We ran r2SCAN on Mg2Au4Ga in C2/m and found that its electronic density of states N(EF) with SO coupling is 0.29 per eV per atom.

We ran r²SCAN+rVV10 on Sb5Se in Imm2 and found that its stiffness coefficient c44 is 11.3 GPa, its stiffness coefficient c55 is 11.5 GPa and its stiffness coefficient c66 is 28.4 GPa.

When Pb6In10S21 in C2/m is calculated with HSE06, the calculated min. direct gap is 1.81 eV, the calculated band gap including spin-orbit coupling is 1.61 eV and the calculated Eg^dir (with SOC) is 1.69 eV.

We ran r2SCAN on Rb2Na2OsO6 in C2/m and found that its Rb 4p electron count per atom (filled states) is 5.9, its centroid of the occupied Rb 4p PDOS (E_VBM = 0) is -9.58 eV, its Os 5d electron count per atom (filled states) is 4.6, its centroid of the occupied Os 5d PDOS (E_VBM = 0) is -5.24 eV, its O 2p electron count per atom (filled states) is 4.9 and its centroid of the occupied O 2p PDOS (E_VBM = 0) is -1.78 eV.

When MgTiPt2Sb2 in I-42d is calculated with r2SCAN, the ΔE_hull is 0.0 meV atom⁻¹, the E_coh is 4.71 eV atom⁻¹, the ρ is 9.64 g/cm3 and the ΔEf with SOC is -0.891 eV atom⁻¹.

When BaZnSiO4 in P6_3 is calculated with r2SCAN, the n-type DOS effective mass is 0.46 m_0, the electron effective density of states (Nc) at room temperature is 7.7e+18 cm⁻³, the E_CB2 − E_CB1 is 1.54 eV, the hole eff. mass is 8.8 m_0, the effective hole mass for density of states calculations is 12 m_0 and the effective valence band density of states (300 K) is 1e+21 cm⁻³.

We ran r2SCAN on Li2AgAl2 in R-3m and found that its EFG tensor eigenvalue Vzz for Li is -0.05 ×10²¹ V/m², its EFG asymmetry (Li) is 0.00, its Li NQCC (absolute value) is 0.045 MHz, its maximum lithium nuclear quadrupole resonance (NQR) frequency is 0.023 MHz, its EFG tensor eigenvalue Vzz for Ag is 1.90 ×10²¹ V/m² and its EFG asymmetry (Ag) is 0.00.

When K2Cu2TeO6 in C2/m is calculated with r2SCAN, the volume per atom is 14 Å³ per atom.